Within r2SCAN+rVV10, B2O2S (R32) is found to have a calculated VBM–CBM gap of 4.09 eV.
Ti4CoC2 (Cmcm, No. 63) was studied in r2SCAN, where its modulus of elasticity in shear equals 120 GPa and its modulus of elasticity equals 297 GPa.
BaB2C4 (P-6, No. 174) was studied in r2SCAN, where its average volume per atom equals 13.3 Å3/atom.
Within r2SCAN+rVV10, AgInO(AsO4) (Pnma, No. 62) (spin polarization neglected) is found to have a ρ of 5.79 g/cc, an atomisation energy per atom of 4.12 eV atom⁻¹ and a total DOS at the Fermi energy of 0.315 per eV per atom.
Within r2SCAN, ZrGe3 (Cmcm, No. 63) is found to have a ρ of 6.49 g/cc, an energy relative to competing phases of 161 meV atom⁻¹, an atomisation energy per atom of 4.64 eV atom⁻¹ and a total DOS at the Fermi energy of 0.29 per eV per atom.
InRhTiO5 (Pna2_1, No. 33) was studied in r2SCAN+U, where its ρ equals 6.69 g/cc.
Y2ZnGeO6 (P2_1/c, No. 14) was studied in r2SCAN, where its magnetic moment per atom equals 0.00 μ_B/atom.
BiFe3O6 (Pm) was studied in r2SCAN+U+rVV10, where its calculated VBM–CBM gap equals 2.04 eV.